Formula  Space group  System  Method  Relative energy taking the P-3m1 atomic ordering with 50% unlike-species pairs as zero [meV atom⁻¹]
InScN2  P-3m1, trigonal  P-3m1 order with 25% unlike pairs  HSE  -7.328